Computed values

Crystal  Space group  Case  Method  Result
Ba1 Cu2 S2  C2/m  interstitial hydrogen (H_i)  r2SCAN, against HSE06's band edges  donor ionization energy 1.21 eV; acceptor level of interstitial hydrogen above the valence-band maximum 0.61 eV; energy separation between the deepest defect level and the nearest band edge 0.61 eV
Ag1 Te2 Y1  P-421m  interstitial hydrogen (H_i)  r2SCAN+rVV10, against HSE06's band edges  donor ionization energy 0.78 eV; acceptor level of interstitial hydrogen above the valence-band maximum 0.67 eV; energy separation between the deepest defect level and the nearest band edge 0.67 eV
Ba2 Se4 Si1  P21/m  arsenic-for-selenium substitution (As_Se)  r2SCAN, against HSE06's band edges  donor ionization energy 2.60 eV; dopant acceptor level above the valence band maximum 1.22 eV; energy separation between the deepest defect level and the nearest band edge 1.22 eV
orthorhombic BiSbSe3  -  interstitial hydrogen (H_i)  r2SCAN+rVV10, against HSE06's band edges  donor ionization energy 0.29 eV; acceptor level of interstitial hydrogen above the valence-band maximum 1.06 eV; energy separation between the deepest defect level and the nearest band edge 0.29 eV
lead chloride iodide  P4/nmm  interstitial hydrogen (H_i)  r2SCAN+rVV10, against HSE06's band edges  donor ionization energy 1.22 eV; acceptor level of interstitial hydrogen above the valence-band maximum 2.26 eV; energy separation between the deepest defect level and the nearest band edge 1.22 eV
Cd1 Rh2 S4  Fd-3m  interstitial hydrogen (H_i)  r2SCAN, against HSE06's band edges  donor ionization energy 0.67 eV; acceptor level of interstitial hydrogen above the valence-band maximum 1.64 eV; energy separation between the deepest defect level and the nearest band edge 0.67 eV
ilmenite-type TiSnO3  R-3  Al on Ti's site  r2SCAN+rVV10, against HSE06's band edges  donor ionization energy 1.89 eV
As1 Fe1 P3  C2/c  interstitial hydrogen (H_i)  r2SCAN+rVV10, against HSE06's band edges  donor ionization energy 0.16 eV; acceptor level of interstitial hydrogen above the valence-band maximum 1.73 eV; energy separation between the deepest defect level and the nearest band edge 0.16 eV
K1 O2 Sb1  C2/c  interstitial hydrogen (H_i)  r2SCAN, against HSE06's band edges  donor ionization energy 0.70 eV; acceptor level of interstitial hydrogen above the valence-band maximum 2.23 eV; energy separation between the deepest defect level and the nearest band edge 0.70 eV
layered perovskite NaYTiO4  P-421m  sodium vacancy defect (Vac_Na)  r2SCAN+rVV10, against HSE06's band edges  donor ionization energy 3.26 eV; energy of the defect's acceptor level (E_VBM = 0) 1.03 eV; energy separation between the deepest defect level and the nearest band edge 1.03 eV
Ca1 Cu2 S2  P42/m  interstitial hydrogen (H_i)  r2SCAN, against HSE06's band edges  donor ionization energy 0.88 eV; acceptor level of interstitial hydrogen above the valence-band maximum 0.93 eV; energy separation between the deepest defect level and the nearest band edge 0.88 eV
O7 Tl2 U2  Imma  nitrogen-for-oxygen substitution (N_O)  r2SCAN, against HSE06's band edges  donor ionization energy 2.02 eV; energy of the defect's acceptor level (E_VBM = 0) 1.37 eV; energy separation between the deepest defect level and the nearest band edge 1.37 eV